According to PBEsol ΔSCF on r2SCAN+rVV10 geometries, a surface Mo atom (bonded to H and 10 Mo; level with the adsorbate-free surface's top heavy atom; one of 2 alike) beside the adsorbed product of the step SiH3(NiPr2) → SiH3* + NiPr2* on bare Mo(110) (coverage 0.89 per nm²) (remark: its lab check passed, but had no case like this; the product may have lower forms) has a Mo 3d5/2 core-electron binding energy (CEBE) from EF on a scale anchored to one measured line of 227.59 eV and a ΔBE(Mo 3d5/2) vs. the substrate peak of -0.31 eV.